{"formula": "gas-phase reaction SiH3F → SiH2F + H", "xc": "PBE0-D3(BJ)", "Si-H bond distance to the departing ligand in the reactant complex [Å]": 1.481, "total Wiberg-Mayer bond order to the leaving ligand": 0.93, "relaxed force constant of the bond that breaks [N/m]": 290, "Q_Bader(L), L = leaving ligand, reactant geometry [e]": -0.67, "De to unrelaxed fragments [kJ/mol]": 392}
{"formula": "the gas-phase reaction SiH3(NH2) → SiH2(NH2) + H", "xc": "PBE0-D3(BJ)", "Si-H bond distance to the departing ligand in the reactant complex [Å]": 1.493, "total Wiberg-Mayer bond order to the leaving ligand": 0.89, "relaxed force constant of the bond that breaks [N/m]": 270, "Q_Bader(L), L = leaving ligand, reactant geometry [e]": -0.69, "De to unrelaxed fragments [kJ/mol]": 377}
{"formula": "gas-phase reaction SiH3(OMe) → SiH2(OMe) + H", "xc": "PBE0-D3(BJ)", "Si-H bond distance to the departing ligand in the reactant complex [Å]": 1.489, "total Wiberg-Mayer bond order to the leaving ligand": 0.91, "relaxed force constant of the bond that breaks [N/m]": 276, "Q_Bader(L), L = leaving ligand, reactant geometry [e]": -0.68, "De to unrelaxed fragments [kJ/mol]": 385}